Simulation summary

When PdSe [P4_2/m] is calculated with DFT-r2SCAN, the magnetic moment is 0.00 μB per atom.

When Cs2TeO4 [Pnma] is calculated with DFT-HSE06, the calculated band gap is 4.93 eV.

We ran DFT-r2SCAN on the (110) surface of Mg3Rh2F12 [P-421m] and found that its length of the adsorbed CO's bond is 1.129 Å.

When a (100)-oriented surface of AlCuSi2As4 [I-4] is calculated with DFT-r2SCAN, the surface energy is 0.93 J/m².

When ThPt3 [R-3m] is calculated with DFT-r2SCAN, the density is 17.73 g/cm³, the energy above competing phases is 115 meV/atom, the cohesive energy is 6.78 eV/atom and the states at Fermi level is 0.32 per eV per atom.

When Al3Co2La [Cmcm] is calculated with DFT-r2SCAN, the volume is 17.0 Å³ per atom.

When Nb6In5MgO24 [P-1] is calculated with DFT-r2SCAN, the formation energy is -2.52 eV per atom.

When Cd2Os2Ti3 [I4/mmm] is calculated with DFT-r2SCAN, the shear modulus is 72 GPa and the Young's modulus is 185 GPa.

We ran DFT-PBEsol on Ti5H4S2 [I4/mmm] and found that its shear modulus is 63 GPa and its Young's modulus is 157 GPa.

We ran DFT-r2SCAN on SrCdO2 [R-3m] and found that its formation energy is -2.10 eV per atom.

We ran DFT-r2SCAN on VFe3B4 [P21/m] and found that its density is 6.51 g/cm³, its energy above competing phases is 40 meV/atom, its cohesive energy is 5.84 eV/atom and its states at Fermi level is 0.42 per eV per atom.

We ran DFT-HSE06 on AlSCl [P-3m1] and found that its calculated band gap is 4.64 eV.

When Ni12TaSi3 [Im-3m] (temperature: 1600) is calculated with PET-MAD, the difference between the largest and the smallest expansion along the cell's axes, from 300 K to 1600 K, in dynamics under a universal potential is 0.0 10⁻⁶/K.

We ran DFT-r2SCAN on TaHoO4 [C2/c] and found that its density is 9.39 g/cm³ and its energy above competing phases is -66 meV/atom.

We ran DFT (LDA) on Hg2Pd5Y [I4/mmm] and found that its density is 12.92 g/cm³, its energy above competing phases is 35 meV/atom and its states at Fermi level is 0.49 per eV per atom.

We ran DFT-r2SCAN on the (100) surface of NaBeN [Cmce] and found that its ionization energy is 1.53 eV.